Simulation summary

Within MACE-MPA-0 (machine-learned potential), Cs2AgCl7 (cesium silver chloride) [I4/mmm] is found to have a modulus of rigidity (Hill average) of 5.20 GPa, a Young's modulus E in the Hill approximation of 13.63 GPa, an elastic stiffness constant C11 of 17.50 GPa, an elastic stiffness constant C12 of 13.27 GPa, an elastic stiffness constant C13 of 1.24 GPa and an elastic stiffness constant C33 of 42.89 GPa.
Zn5S2Se3 [Imm2] was studied in PBEsol+D3, where its volume per atom equals 21.0 A^3/atom.